Computed values

When the prereaction complex for gas-phase formation of RhH₂I(PF₃)₃ from RhH(PF₃)₃ and HI by oxidative addition (OA) (singlet) is calculated with PBE0-D3(BJ)//ωB97X-D3(BJ) (remark: not checked against measurements), the enthalpy at 298 K with respect to the infinitely separated reactants is -48.2 kJ/mol.

We ran PW6B95-D3(BJ)//ωB97X-D3(BJ) on the ReF₅···SiCl₃F product complex formed by gas-phase abstraction from ReF₆ by SiCl₃ (triplet) (remark: not checked against measurements; strong spin-orbit coupling is left out) and found that its enthalpy at 298 K with respect to the infinitely separated reactants is -300.9 kJ/mol.

We ran ωB97M-V//ωB97X-D3(BJ) on an intermediate of the gas-phase ligand exchange Co(Me-amd)2 + Zn(C2H5)2 → Co(Me-amd)(C2H5) + Zn(Me-amd)(C2H5) (quartet, with both the old and the new bonds; Me-amd: N,N'-dimethylacetamidinate) (remark: not checked against measurements) and found that its enthalpy at 298 K with respect to the infinitely separated reactants is -72.5 kJ/mol.

We ran PW6B95-D3(BJ)//ωB97X-D3(BJ) on the reactant complex of the gas-phase ligand exchange CoCl2 + SiH3N(CH3)2 → Co(N(CH3)2)Cl + SiH3Cl (quartet) (remark: not checked against measurements) and found that its enthalpy at 298 K with respect to the infinitely separated reactants is -109.5 kJ/mol.